DFT results

With PBE, we obtain for SrSnO3 (P4/mbm) (-1.5% biaxial strain in the (001) plane) a hole conductivity effective mass (directional harmonic mean) of 1.003 mₑ, an energy relative to the unstrained structure of 5.188 meV/atom and a mean in-plane normal stress in the tension-positive convention of -3.866 GPa.
Calculations on Ba2CuO6Te (I4/mmm) with SevenNet-0 (machine-learned potential) yield a shear modulus (VRH average) of 46.36 GPa, an aggregate Young's modulus Y (VRH) of 119.9 GPa, a Poisson's ratio ν_H in the Hill approximation of 0.293, a longitudinal wave speed c_L in a polycrystal of 4.920 km/s, a shear sound speed (polycrystalline) of 2.661 km/s and a Debye temperature from elastic wave velocities of 364.7 K.
With PET-MAD-S 1.6 (machine-learned potential), we obtain for GePb (P-3m1) a formation energy per atom of 0.21 eV atom⁻¹.
Calculations on rock salt CSi with rev-vdW-DF2 yield a ρ of 3.994 g/cm3, an average nearest-neighbor distance ⟨d_NN⟩ of 2.028 Å, a lattice parameter a of 4.055 Å and a shortest interatomic distance involving Si of 2.028 Å. In the lab, CSi (phase not stated) shows a density of 3.22 g/cm³ (whisker).
Calculations on w-AlN (uniaxially strained by +1% along [0001], zero transverse strain) with PBEsol+D3(BJ) yield a CBM effective mass of 0.30 mₑ.
With r2SCAN, we obtain for LuYAl2O6 (Imm2) a low-frequency dielectric constant of 26.2.
Calculations on Zn2SeTe (R3m) (+3% uniaxial strain along [0001], other dimensions held) with PBEsol yield an energy relative to the unstrained structure of 6.759 meV/atom and a stress along the uniaxial loading direction (positive for tension) of 2.969 GPa.
Calculations on N2SnZn (P3m1) with PBE yield a cell volume per atom of 14.0 A^3/atom.
Calculations on an ultrathin sheet of PtS2 with SCAN yield a softest optical mode frequency at q = 0 (negative if unstable) of 306.9 cm^-1.
Calculations on an ultrathin sheet of BSb (biaxial strain ε_∥ = +2%) with HSE06@PBE yield an electron affinity χ of 4.05 eV.
Calculations on B4Ga3InO12 (R32) ((0001) in-plane biaxial strain of -1.6%) with PBE yield an ε_zz (z normal to the (0001) plane) of 1.297 %.
With PBEsol, we obtain for C2PtRb2 (P-3m1) (remark: doubtful) a low-frequency dielectric constant of 14.3.
Calculations on cubic SnTiO3 (Pm-3m) with PBEsol yield a ρ of 5.989 g/cm3, an average nearest-neighbor distance ⟨d_NN⟩ of 2.114 Å, a lattice parameter a of 3.904 Å and an average distance from the Sn site to its 12 nearest neighbors of 2.760 Å.
Calculations on Li2PbHfSe4 (Pmm2) with PBEsol (remark: doubtful) yield a hole conductivity effective mass (directional harmonic mean) of 0.497 mₑ.
Calculations on CdF2I2K2 (P4/mmm) with r2SCAN+D3(BJ) yield a calculated band gap of 3.09 eV.
Calculations on AgAuS (Cmcm) ((001) in-plane biaxial strain of +1.5%) with PBEsol yield a hole conductivity effective mass (directional harmonic mean) of 0.118 mₑ.
With PBE+D3(BJ), we obtain for CdHg2Zn2S5 (Imm2) a hole conductivity effective mass (directional harmonic mean) of 0.233 mₑ.
With PBEsol, we obtain for CuAu-ordered Ga0.5In0.5P a formation energy per atom of -0.28 eV atom⁻¹.
With SevenNet-l3i5 (machine-learned potential), we obtain for Al2InN3 (P63mc) a cell volume per atom of 12.4 A^3/atom.
Calculations on ZnLa2P2Te (P-6m2) with PBE yield a ρ of 4.382 g/cm3, an average nearest-neighbor distance ⟨d_NN⟩ of 2.640 Å, a lattice parameter a of 4.596 Å, a cell length c of 11.04 Å and an average distance from the Zn site to its 2 nearest neighbors of 2.214 Å.
Calculations on GeO6Si2 (C2) (-2.4% [001] uniaxial strain) with PBE yield a cell volume per atom of 13.5 A^3/atom.
Calculations on CuIn4 (I4/mmm) (uniaxially strained by +3% along [100], zero transverse strain) with PBE yield a calculated band gap of 0.00 eV.
Calculations on Hf3S5Te5Zr2 (P3m1) with r2SCAN (remark: doubtful) yield a near-Fermi-level density of states (DOS, window half-width ≈ 0.4 eV) of 0.167 states/eV per atom.
Calculations on KSr2AsI2 (P-6m2) (on the lattice of RbSr2AsI2) with PBEsol (remark: without LO-TO splitting) yield a top zone-centre optical mode of 172 cm^-1.
Calculations on ordered Hg0.5Zn0.5Se (P3m1) (shear strain of +4.5% between the [11-20] and [1-100] directions) with PBE yield a calculated band gap of 0.00 eV.
Calculations on Mn3Pt2W3 (P-6m2) ((11-20) in-plane biaxial strain of +3%) with LDA yield a calculated band gap of 0.00 eV.
With PBEsol, we obtain for O5SbTa (Cmcm) a shear sound speed (polycrystalline) of 3.427 km/s and a Debye temperature from elastic wave velocities of 477.2 K.
With PBEsol, we obtain for Ga2InO6Y (P-3m1) ((0001) in-plane biaxial strain of -1.5%) a hole conductivity effective mass (directional harmonic mean) of 1.937 mₑ, an energy relative to the unstrained structure of 4.469 meV/atom and a mean in-plane normal stress in the tension-positive convention of -3.916 GPa.
With MACE-MPA-0 (machine-learned potential), we obtain for Co2NiRuSi8 (C2/m) a cell volume per atom of 13.6 A^3/atom.
Calculations on wurtzite ZnSe (P63mc) with PBE yield a hole conductivity effective mass (directional harmonic mean) of 0.265 mₑ. In the lab, ZnSe (zincblende, F-43m) shows a hole mass of 0.6 m_e (300 K).
Calculations on NiPd (R-3m) with PBE yield a net magnetization of 0.51 μ_B/atom.
With B3PW91, we obtain for Si3Ge2Sn (Imm2) a calculated band gap of 1.17 eV.